DFT results

| crystal | space group | theory | result |
|---|---|---|---|
| Mg₄Te₃O | P-43m | r2SCAN meta-GGA | V/N 26.3 Å³ per atom |
| HfScCoNi | Amm2 | DFT (PBEsol) | lowest q = 0 optical phonon frequency ν_opt (minus sign if imaginary) 126.6 1/cm |